Simulation summary

Compound; Space group; System; Method; Remark; Result; lab value
Mg5HgS4Se2; P3m1; -3% biaxial strain in the (11-20) plane; MGGAC; -; "hole mass (harmonic mean over directions) 0.636 m_e; median energy of the optical transitions 7.667 eV"; -
Be2NiPdO6; R3; -; DFT (PBEsol); doubtful; hole mass (harmonic mean over directions) 2.246 m_e; -
YLiO2; P6_3/mmc; -; DFT (PBEsol); -; "hole mass (harmonic mean over directions) 1.320 m_e; elastic constant C11 190.9 GPa; elastic constant C12 62.27 GPa; elastic constant C13 48.18 GPa; elastic constant C33 226.2 GPa"; -
C6H5PO3; P2_1/m; at 1 GPa; rVV10; -; hole mass (harmonic mean over directions) 2.301 m_e; -
SBN50 (BaSrNb4O12); P2/m; +1.2% biaxial strain in the (100) plane; DFT (PBEsol); doubtful; hole mass (harmonic mean over directions) 1.717 m_e; -
α-zinc phosphide; -; at 10 GPa; DFT (PBEsol); doubtful: the gap is so narrow that the bands may be inverted; hole mass (harmonic mean over directions) 0.236 m_e; -
CdBiAsO5; P-1; -1.5% biaxial strain in the (001) plane; DFT (PBEsol); doubtful; hole mass (harmonic mean over directions) 2.183 m_e; -
HfTeHI; R3m; +2.25% shear strain between [1-100] and [0001]; r²SCAN+D3(BJ); -; "hole mass (harmonic mean over directions) 0.599 m_e; energy relative to the unstrained cell 0.382 meV/atom; shear stress 0.249 GPa"; -
MgHg3S4; P-43m; -; rSCAN; -; hole mass (harmonic mean over directions) 0.277 m_e; -
PbCd4Te5; R3m; -; r2SCAN meta-GGA; -; hole mass (harmonic mean over directions) 0.636 m_e; -
KLiCrO4; I-4; +1% biaxial strain in the (001) plane; DFT (PBEsol); doubtful; hole mass (harmonic mean over directions) 5.939 m_e; -
Sn6H16O4P2; P-1; +0.75% biaxial strain in the (100) plane; r2SCAN meta-GGA; -; hole mass (harmonic mean over directions) 1.381 m_e; -
Na2AgRhCl6; Fm-3m; -; SCAN; -; hole mass (harmonic mean over directions) 2.298 m_e; -
phosphoric acid (H3PO4); Cm; -; rev-vdW-DF2; doubtful; hole mass (harmonic mean over directions) 2.801 m_e; -
Na2Ge2Se5; P2_1/c; -; DFT (PBEsol); doubtful; hole mass (harmonic mean over directions) 2.756 m_e; -
chalcopyrite-type CuPN2; -; -; r2SCAN meta-GGA; -; hole mass (harmonic mean over directions) 2.051 m_e; -
LaScAl2O6; Imm2; +1.6% biaxial strain in the (001) plane; vdW-DF; -; hole mass (harmonic mean over directions) 1.242 m_e; -
C10H7Sb3; P-1; -; rVV10; doubtful; hole mass (harmonic mean over directions) 0.717 m_e; -
Ga4TeSe3; Cm; +2.4% uniaxial strain along [010]; rev-vdW-DF2; -; "hole mass (harmonic mean over directions) 0.131 m_e; energy relative to the unstrained cell 3.221 meV/atom; uniaxial stress, positive in tension 1.646 GPa"; -
Mg6PbO8; Fm-3m; -; r2SCAN meta-GGA; doubtful; hole mass (harmonic mean over directions) 1.470 m_e; -
LuInS3; Cmc2_1; -; r²SCAN+D3(BJ); -; hole mass (harmonic mean over directions) 0.597 m_e; -
Co2Ti3O8; C2/m; -; r2SCAN meta-GGA; -; "hole mass (harmonic mean over directions) 3.567 m_e; largest spin moment on one atom 2.652 μB"; -
GdY3Ga4O12; Pm; -; HISS; -; "hole mass (harmonic mean over directions) 1.254 m_e; largest spin moment on one atom 6.925 μB"; -
15R-ZnS; R3m; +4.5% biaxial strain in the (0001) plane; DFT (PBEsol); -; "hole mass (harmonic mean over directions) 0.391 m_e; energy relative to the unstrained cell 34.69 meV/atom; mean in-plane stress, positive in tension 6.203 GPa"; unstrained ZnS (phase not stated): hole mass = 0.59 m_e
InSnCrF6; P3; -; HSE06 hybrid DFT; doubtful; hole mass (harmonic mean over directions) 5.179 m_e; -
CuHgAlTe3; Cm; -; r²SCAN+SOC; -; hole mass (harmonic mean over directions) 0.141 m_e; -
strontium oxide (SrO); P6_3/mmc; -; r2SCAN meta-GGA; -; "hole mass (harmonic mean over directions) 0.845 m_e; median energy of the optical transitions 9.003 eV"; -
C10H6S2; P-1; -; HSE06+D3; doubtful; hole mass (harmonic mean over directions) 3.211 m_e; -
BaSr2MgAs2O; I4mm; -; r2SCAN meta-GGA; -; hole mass (harmonic mean over directions) 0.425 m_e; -
Rb2MoOCl5; I4mm; -; r2SCAN meta-GGA; -; "hole mass (harmonic mean over directions) 2.355 m_e; largest spin moment on one atom 0.877 μB"; -
CClN; Pmmn; at 1.5 GPa; r²SCAN+D3(BJ); doubtful; hole mass (harmonic mean over directions) 2.596 m_e; -
Ge2S3Se; -; freestanding sheet; r²SCAN-L; -; hole mass (harmonic mean over directions) 0.291 m_e; -